DFT results

crystal  space group  system  method  remark  result
(110) CuCl  -  ligand transfer Cl* + HI → I* + HCl, which hands I to a top Cu atom (originally bonded to 3 Cl), in-plane supercell area: 1.60 nm2  r2SCAN+rVV10  the whole slab distorted, so it may not be the real surface  transition-state Bader charge of the reacting Cu atom 0.53 e; transition-state Bader charge of the reacting Cl atom -0.54 e; transition-state Bader charge of the reacting H atom 0.19 e; transition-state Bader charge of the reacting I atom -0.18 e
one H2 molecule on free-standing monolayer h-BN with a 13-atom hole (the three rings about one B) whose 9 rim atoms each carry one H  -  in its physisorption well  HSE06-D3(BJ) on r2SCAN+rVV10 geometries  -  calculated E_LUMO − E_HOMO at Γ (92 sheet atoms per periodic cell) 5.64 eV
(2×1) Ge(001) with H termination everywhere else  -  band of the rock of GeH3 bonded to Ge (2 modes per cell) at the reacting site before the step GeH3* → GeH* + H2(g) (at the two atoms of one dimer (Ge-GeH3 and Ge-H)), slab model with a cell area of 2.6 nm²  PBEsol  not checked against measurements  integrated IR absorption intensity per cell, polarised along the surface normal 0.5 km/mol
Si-site Sn at the coincidence heterointerface of CoSi2(111) (Si termination) with Ru(0001)  -  solute coverage 1 atom per 0.86 nm², 7:13 coincidence cell, 5.2° rotation, Ru strained 2% and 2%  r²SCAN  not checked against measurements; an idealized interface, with no sites tried inside the Ru  solute binding energy at the most stable site relative to a substitutional site in bulk CoSi2, negative if bound -0.48 eV
diamond(111), with one H on each top C atom, after adsorbing 9.1 O per nm²  -  reaction O(g) → O(surface), in-plane supercell area: 0.88 nm2  r2SCAN+rVV10  this method missed its lab check on metals  average reaction energy from zero to this coverage -4.68 eV
amorphous In-Ga-Zn-O (In:Ga:Zn = 5:1:3)  -  O atom (bonded to 1 In and 3 Zn; 2.85 Å from the defect) at an O vacancy (charge 0; the missing O was bonded to 2 In and 2 Zn; nearest metals Zn at 1.5 Å, In at 1.9 Å, In at 2.0 Å, Zn at 2.9 Å and Zn at 3.5 Å)  LAK on r2SCAN geometries  such values missed their lab check; a learned potential made the glass; the structure isn't a minimum in HSE06  NQCC C_Q for ¹⁷O 2.85 MHz
amorphous In-Ga-Zn oxide (In:Ga:Zn = 2:1:3)  -  H atom (neighbours In at 1.96 Å (which has 5 O), In at 1.96 Å (5 O); nearest O at 2.60 and 2.63 Å) at an O vacancy holding two H (charge 0; as two H on metals; the missing O was bonded to 3 In and 1 Zn; nearest metals In at 2.0 Å, In at 2.1 Å, Zn at 2.5 Å, In at 2.6 Å and Zn at 3.2 Å)  r²SCAN  such values missed their lab check, which had only other elements; a learned potential made the glass  ²H quadrupole coupling constant C_Q 0.056 MHz; quadrupolar asymmetry 0.04
amorphous indium-gallium oxide (1:2 In:Ga)  -  O atom (bonded to 3 In and 1 Ga; 3.06 Å from the defect) at interstitial H (charge +1; as a hydroxyl; nearest metals Ga at 2.5 Å, In at 2.6 Å, Ga at 2.7 Å, Ga at 2.8 Å and In at 3.2 Å)  LAK on r2SCAN geometries  such values missed their lab check; a learned potential made the glass  NQCC C_Q for ¹⁷O 1.52 MHz
HfO2:(Y,Mo) in the polar Pca2₁ phase, on 12.5% and 6.25% of cation sites respectively  -  no applied stress, one quasirandom Hf26Y4Mo2O64 supercell, lowest-energy route found for polarity inversion of 32 f.u., path unconstrained  PBEsol  not checked against measurements; the saddle is unconfirmed; its saddle is one of uniform reversal  ferroelectric switching energy barrier 27.1 meV per formula unit
(111) SrF2  -  reaction SrI* + F* + HI(g) → SrI2* + HF(g) at a top Sr atom (originally bonded to 7 F), in-plane supercell area: 1.29 nm2  HSE06-D3(BJ)//r2SCAN+rVV10  not checked against measurements; a state may be metastable  reaction energy for uptake of the ligand -0.32 eV
reaction Al(Me-amd)(C2H5)* → Al(Me-amd)* + C2H5* on Al/Cu-terminated θ-CuAl2(101)  -  Me-amd: N,N'-dimethylacetamidinate  optB88-vdW//rev-vdW-DF2  the same calculation in rev-vdW-DF2 missed its lab check  activation barrier relative to the adsorbed reactant 0.70 eV
gas-phase reaction Ti(OMe)3(OtBu) → Ti(OMe)3 + OtBu  -  -  a collision-limit estimate on ωB97M-V//PBE0-D3(BJ)  not checked against measurements; unsure, as CCSD(T) disagrees  log10 of an upper bound on the high-pressure rate constant in s⁻¹ at 200 °C -22.5; log10 of an upper bound on the high-pressure rate constant in s⁻¹ at 300 °C -15.0; log10 of an upper bound on the high-pressure rate constant in s⁻¹ at 400 °C -9.7
MoSi2  -  step running along the [3-31] direction on the (110) facet, C11b structure, unreconstructed, monolayer-high step  PBEsol  the same calculation in r2SCAN+rVV10 missed its lab check  isolated-ledge energy per unit length extrapolated from vicinal surfaces with 3.4–10.2 Å wide terraces 141.7 meV/Å
isolated Pd(ads) at step B (triangular microfacet) of Au(111)  -  -  RPBE  -  E(step foot) − E(terrace) -0.591 eV
H transfer from adsorbed HCOOH to the surface, leaving adsorbed COOH, on Ir(211) already bearing 1.6 MeCp ligands per square nanometer  -  periodic surface cell of 1.82 square nanometres  harmonic transition-state theory on optB88-vdW//rev-vdW-DF2  the same calculation in rev-vdW-DF2 missed its lab check on clean surfaces' barriers; any barrier to entering the layer is left out  base-10 logarithm of the reaction probability per incident gas molecule at 300 °C, if not blocked by the layer 0.0
near-interface Si dangling bond with three C back-bonds at Al2O3/4H-SiC(0001)  -  0.8 Å into the 4H-SiC from interface 1, the Si face, (0001), of 4H-SiC against Al2O3, total charge 0, reaction: Si• + NH3 → Si-NH2 + H  RPBE  one path at one site in one model; an end point may not be fully relaxed; the path dips below its start; not checked against measurements  ΔE_rxn -0.61 eV
the aqueous cleavage of the Si-Si bond of SiH(SiH3)2-SiH3 (a cluster model of silicon) by OH⁻  -  no further explicit waters, etchant at 1 mol/L, associative path  PBE0-D3(BJ)/SMD//B3LYP-D4  this method missed its lab check; the change with temperature is unreliable; with so few waters the barrier may be far off  log10 of the per-bond transition state theory rate in s⁻¹ at 80 °C in 1 M etchant 6.9
monoclinic O2Zr  -  complex formed by Nb substituting for Zr and the O vacancy (Nb_{Zr}–V_{O}), charge -1, spin 1, on the O site with 4 Zr at a mean 2.21 Å, about C1 symmetry, nucleus: O with 3 Zr at 2.05 to 2.15 Å, 3.58 Å from the atom with the most spin  r2SCAN on HSE06 geometries  in a test radical the isotropic part was over 25% off the all-electron value  ¹⁷O A_iso -3.81 MHz; anisotropic ¹⁷O hyperfine coupling constant b (A∥ = a + 2b) -1.54 MHz
low-density amorphous structure of InGaZnO4 at 5.24 grams per cubic centimetre  -  O atom (neighbours Ga at 1.88 Å (which has 4 O), Zn at 1.95 Å (4 O), In at 2.13 Å (6 O), Zn at 2.16 Å (4 O)), defect-free quenched configuration #7, spectral broadening 1 eV, measured ZnO peak used as the energy calibration standard  r2SCAN with half a core hole  not checked against measurements; a learned potential made the glass  absorption cross-section at the only O K-edge peak 1.40 Mb
orthorhombic S3Sb2  -  Ga substituting for Sb (Ga_{Sb}), Wyckoff 4c, CN = 5 (S), d_avg = 2.70 Å  DD-RSH-CAM  a further charge may be stable; a charge may not be stable; a lower state may be missing  lowest stable charge state -2 e
ZrSiO4  I41/amd  vacancy of O next to interstitial H, charge 0, spin 1/2, about Cs symmetry  DD-PBE0 on HSE06 geometries  this charge is never the stable one  integrated spin density summed over all H sites 0.14 electrons; integrated spin density summed over all O sites 0.18 electrons; integrated spin density summed over all Si sites 0.05 electrons; integrated spin density summed over all Zr sites 0.63 electrons
a-WO3  -  reaction W-O + NH3 → W-NH2 + H-O of one molecule with one W-O bond, after reaction at a typical 1.93 Å bond between the W under attack (6 O neighbors) and the leaving O (2 W neighbors, bond angle 109°)  r2SCAN+rVV10  a learned potential made the glass; its cells are open ones, with large voids; the attacked bond doesn't fully break  separation between the W under attack and the departing O 2.13 Å; W–N distance (attacked atom to the molecule's N) 1.95 Å; internuclear distance r from the transferred H to the N of the attacking molecule 2.49 Å; interatomic distance between the departing O and the migrating H 0.99 Å
fluorine interstitial (F_i) in amorphous Ga-Zn oxide with Ga:Zn = 1:5  -  mean of the values at the individual sites  HSE06  a learned potential made the glass; not checked against measurements; a lower hop is often missed; one hop doesn't show how mobile it is  minimum F jump barrier, charge state -1 0.80 eV
Pca2_1 ZrO2:(La,Sc) with 3.12% La and 3.12% Sc on the cation sublattice and 1.56% charge-compensating V_O on the O sublattice  -  no applied stress, random alloy modelled by one Zr30LaScO63 SQS, single-domain, axis convention: 1 the longest axis, 3 parallel to P on the fluorite-referenced branch  r2SCAN+rVV10  -  frozen-ion piezoelectric constant e33 0.61 C/m2; piezoelectric tensor component e33, internal-displacement contribution -2.26 C/m2; clamped-ion component C33 of the elastic tensor 411 GPa